First-principles data

At the r2SCAN meta-GGA level, rhombohedral Ti₂PTe in No. 160 shows a C_abs/V of a small sphere in water (400–700 nm) of 14 μm²/μm³ and a C_abs/V of a small sphere in water (700–1350 nm) of 7.5 μm²/μm³.

At the HSE06 hybrid DFT level, tetragonal RbKHgO₂ in No. 107 shows a calculated band-gap energy of 3.5 eV.